[r2SCAN meta-GGA] Rb₂YGaSi₄O₁₂ [C2/c]: shortest Si–O bond length = 1.60 Å, shortest Ga–O bond length = 1.81 Å, shortest Y–O bond length = 2.22 Å, shortest Rb–O bond length = 2.84 Å
[r2SCAN+U] Sr₄MnRuO₈ [P4/mmm]: shortest Mn–O bond length = 1.93 Å, shortest Ru–O bond length = 1.93 Å, shortest Sr–O bond length = 2.42 Å